Computed values

* CdZn4Se4S(152) in Imm2: r2SCAN meta-GGA surface energy per unit area 0.43 J/m2
* Nd2Rh2Pd4B(112) in P4/mmm: r2SCAN meta-GGA surface energy per unit area 1.54 J/m2
* Hf2ZrN2 in R-3m, (01-18) surface: r2SCAN meta-GGA surface energy per unit area 2.12 J/m2
* La4Sn2O in I4/mmm, (112) surface: r2SCAN meta-GGA surface energy per unit area 0.72 J/m2
* LaCoSb2 in P4/nmm, (001) surface: r2SCAN meta-GGA surface energy per unit area 0.87 J/m2
* CaNi3(CO3)4 in R32, (01-12) surface: r²SCAN+U surface energy per unit area 0.76 J/m2
* Ti2Pt(001) in I4/mmm: r2SCAN meta-GGA surface energy per unit area 2.18 J/m2
* ZnAlAsSe in Pmm2, (012) surface: r2SCAN meta-GGA (remark: may be polar) surface energy per unit area 0.77 J/m2